Calculated properties

| formula | symmetry | system | theory | remark | result |
|---|---|---|---|---|---|
| In₆Rh₂Pt | P3̄m1, #164 | - | SevenNet-0 (machine-learned potential) | without LO-TO splitting | top optical phonon 138 cm⁻¹ |
| Fe₂Co₂Cu₅Au₃ | Cm, #8 | (001) biaxial strain, ε = -0.5% | MACE-MPA-0 (machine-learned potential) | - | volume 13.5 Å³ per atom |